- insertion reaction SiH2Cl2 + SiHCl → SiH2ClSiHCl2 in the gas phase: transition-state theory with Eckart tunneling on r2SCAN-D4//ωB97X-D3(BJ) (remark: the same calculation in ωB97M-V missed its lab check on rates; overstated, as the saddle lies below the reactants; may be far slower at low pressure) log₁₀ of the rate coefficient in cm³ molecule⁻¹ s⁻¹ at 100 °C in the high-pressure limit -11.3, log₁₀ of the rate coefficient in cm³ molecule⁻¹ s⁻¹ at 200 °C in the high-pressure limit -11.9, log₁₀ of the rate coefficient in cm³ molecule⁻¹ s⁻¹ at 300 °C in the high-pressure limit -12.3, log₁₀ of the rate coefficient in cm³ molecule⁻¹ s⁻¹ at 400 °C in the high-pressure limit -12.6
- gas-phase reaction GeCl(OCH3)3 + CH3OH → Ge(OCH3)4 + HCl: transition-state theory with Eckart tunneling on ωB97M-V//ωB97X-D3(BJ) (remark: this method missed its lab check on rates) log₁₀ of the rate coefficient in cm³ molecule⁻¹ s⁻¹ at 100 °C in the high-pressure limit -22.3, log₁₀ of the rate coefficient in cm³ molecule⁻¹ s⁻¹ at 200 °C in the high-pressure limit -20.7, log₁₀ of the rate coefficient in cm³ molecule⁻¹ s⁻¹ at 300 °C in the high-pressure limit -19.7, log₁₀ of the rate coefficient in cm³ molecule⁻¹ s⁻¹ at 400 °C in the high-pressure limit -18.9
- protonolysis channel of the gas-phase MoF5 + HN(CH3)2 reaction leading to Mo(N(CH3)2)F4 + HF: transition-state theory with Eckart tunneling on r2SCAN-D4//ωB97X-D3(BJ) (remark: the same calculation in ωB97M-V missed its lab check on rates; overstated, as the saddle lies below the reactants) log₁₀ of the rate coefficient in cm³ molecule⁻¹ s⁻¹ at 100 °C in the high-pressure limit -12.6, log₁₀ of the rate coefficient in cm³ molecule⁻¹ s⁻¹ at 200 °C in the high-pressure limit -13.1, log₁₀ of the rate coefficient in cm³ molecule⁻¹ s⁻¹ at 300 °C in the high-pressure limit -13.3, log₁₀ of the rate coefficient in cm³ molecule⁻¹ s⁻¹ at 400 °C in the high-pressure limit -13.5
- gas-phase reaction SnCl4 + H2O2 → Sn(OOH)Cl3 + HCl: transition-state theory with Eckart tunneling on r2SCAN-D4//ωB97X-D3(BJ) (remark: the same calculation in ωB97M-V missed its lab check on rates) log₁₀ of the rate coefficient in cm³ molecule⁻¹ s⁻¹ at 100 °C in the high-pressure limit -20.0, log₁₀ of the rate coefficient in cm³ molecule⁻¹ s⁻¹ at 200 °C in the high-pressure limit -18.6, log₁₀ of the rate coefficient in cm³ molecule⁻¹ s⁻¹ at 300 °C in the high-pressure limit -17.7, log₁₀ of the rate coefficient in cm³ molecule⁻¹ s⁻¹ at 400 °C in the high-pressure limit -17.0
- TaH(CH3O)4 + SiH4 → TaH2(CH3O)3 + SiH3OCH3 (gas-phase ligand exchange): transition-state theory with Eckart tunneling on PBE0-D3(BJ)//ωB97X-D3(BJ) (remark: not checked against measurements) log₁₀ of the rate coefficient in cm³ molecule⁻¹ s⁻¹ at 100 °C in the high-pressure limit -19.1, log₁₀ of the rate coefficient in cm³ molecule⁻¹ s⁻¹ at 200 °C in the high-pressure limit -18.0, log₁₀ of the rate coefficient in cm³ molecule⁻¹ s⁻¹ at 300 °C in the high-pressure limit -17.3, log₁₀ of the rate coefficient in cm³ molecule⁻¹ s⁻¹ at 400 °C in the high-pressure limit -16.7
- PtCl2(CO)2 + SiHCl3 → Pt(SiCl3)Cl(CO)2 + HCl (silylation, gas phase): transition-state theory with Eckart tunneling on PBE0-D3(BJ)//ωB97X-D3(BJ) (remark: not checked against measurements; a lower saddle may exist) log₁₀ of the rate coefficient in cm³ molecule⁻¹ s⁻¹ at 100 °C in the high-pressure limit -31.7, log₁₀ of the rate coefficient in cm³ molecule⁻¹ s⁻¹ at 200 °C in the high-pressure limit -28.2, log₁₀ of the rate coefficient in cm³ molecule⁻¹ s⁻¹ at 300 °C in the high-pressure limit -26.0, log₁₀ of the rate coefficient in cm³ molecule⁻¹ s⁻¹ at 400 °C in the high-pressure limit -24.4
- gas-phase reaction Mo(OH)F5 + H2O → Mo(OH)2F4 + HF: transition-state theory with Eckart tunneling on CCSD(T)//ωB97X-D3(BJ) (remark: the same calculation in ωB97M-V missed its lab check on rates; its basis overbinds saddles with such heavy atoms, so the barrier is probably too low) log₁₀ of the rate coefficient in cm³ molecule⁻¹ s⁻¹ at 100 °C in the high-pressure limit -21.5, log₁₀ of the rate coefficient in cm³ molecule⁻¹ s⁻¹ at 200 °C in the high-pressure limit -20.0, log₁₀ of the rate coefficient in cm³ molecule⁻¹ s⁻¹ at 300 °C in the high-pressure limit -19.1, log₁₀ of the rate coefficient in cm³ molecule⁻¹ s⁻¹ at 400 °C in the high-pressure limit -18.4
- gas-phase insertion Ru(CH3)Cp(CO)2 + SiF2 → Ru(SiF2CH3)Cp(CO)2: transition-state theory with Eckart tunneling on PW6B95-D3(BJ)//ωB97X-D3(BJ) (remark: the same calculation in ωB97M-V missed its lab check on rates; one step's saddle wasn't found in DFT; may be far slower at low pressure) log₁₀ of the rate coefficient in cm³ molecule⁻¹ s⁻¹ at 100 °C in the high-pressure limit -24.7, log₁₀ of the rate coefficient in cm³ molecule⁻¹ s⁻¹ at 200 °C in the high-pressure limit -22.6, log₁₀ of the rate coefficient in cm³ molecule⁻¹ s⁻¹ at 300 °C in the high-pressure limit -21.2, log₁₀ of the rate coefficient in cm³ molecule⁻¹ s⁻¹ at 400 °C in the high-pressure limit -20.2